crystal & case & functional & remark & valence band edge of the top half of the slab, referenced to the vacuum level [eV] & vacuum-referenced CBM projected on the upper half of the slab [eV] \\
\hline
initially bare amorphous HfO2, after replacing 5.0 O per nm² by S & 1.20 nm² cell & r2SCAN+rVV10 & a rebuilt layer, which a real surface needn't reach; one patch of a glass that a learned potential made & -7.12 & -3.76 \\